Computed values

ZrNb₅C₅ (C2/m), isolated F impurity | r2SCAN | solution energy of F on the C site -3.73 eV | solution energy of F on the C site at saturation 1.10 eV | volume change per F atom substituting for C 3.8 Å^3
Sr₃V₅O₁₂ (Ia3̄d) | r2SCAN | density ρ 4.58 g/cc | energy above the convex hull of competing phases 29 meV atom⁻¹ | E_coh 6.05 eV atom⁻¹
InP, Sr_In center | r2SCAN+rVV10, against HSE06's band edges | energy of the defect's acceptor level (E_VBM = 0) 0.47 eV | depth of the defect's deepest level from the nearer band edge 0.47 eV
(101̄4) KScO₂ surface (R3̄m) | r2SCAN+rVV10 | E_surf 0.78 J/m^2